* Cd5HfMgO8 in Immm, #71: r2SCAN average distance d_avg from Cd to the 6 nearest atoms 2.346 angstrom